First-principles data

With HSE06+D3(BJ), we obtain for AsSb [Imm2, orthorhombic] (remark: doubtful: it includes the strain energy of another functional's geometry) an energy of mixing from Sb and As in the Imma structure of -20.26 meV/atom. With LDA, we obtain for Sb7As [Fmm2] (remark: doubtful: it includes the strain energy of another functional's geometry) an energy of mixing from Sb and As in the Imma structure of 10.91 meV/atom.